Computed values

[HSE06] triclinic Nd2MoTe4O14 in P-1 (remark: 4f levels left out): calculated band gap = 4.42 eV
[HSE06] AgCdI3 in R-3: calculated band gap = 2.89 eV
[HSE06] monoclinic Li2MgAl4Te8 in C2: calculated band gap = 2.75 eV
[HSE06] tetragonal Mn15FeV4N20 in P-4: calculated band gap = 0.00 eV
[evGW0] orthorhombic SrCa2Al6C6 in Pnma: calculated band gap = 2.48 eV
[HSE06] rhombohedral FeIn31O48 in R-3: calculated band gap = 2.45 eV
[HSE06] orthorhombic magnesium metastannate (MgSnO3) in Ibca: calculated band gap = 3.96 eV [measured: MgSnO3 (phase not stated): optical gap = 3.38 eV (film, direct allowed, spray-deposited from 1:1 Mg:Sn solution, annealed at 500 C, Tauc plot)]
[r2SCAN] NaBa4Lu3H6O6 in R-3c: calculated band gap = 3.40 eV
[r2SCAN] trigonal Mg2CdSe3 in P-3m1: calculated band gap = 1.44 eV
[r2SCAN+rVV10] Cs6Li5AlAs2Te2Se2 in Pma2: calculated band gap = 1.63 eV
[r2SCAN] Cs5Na13(BO3)6 in P1: calculated band gap = 3.28 eV
[HSE06] Ba2NdSbO6 in R-3 (remark: 4f levels left out): calculated band gap = 5.73 eV